First-principles data

formula & space group & theory & remark & ΔE_mix vs. F-43m GaN and F-43m AlN [meV per atom] \\
\hline
Al3Ga5N8 & I-4m2 & PET-MAD-S 1.6 (machine-learned potential) & - & -0.883 \\
AlGa3N4 & P-43m & rSCAN & doubtful: it includes the strain energy of another functional's geometry & 0.799 \\
Al3GaN4 & P-43m & PW91 & doubtful: it includes the strain energy of another functional's geometry & 1.323 \\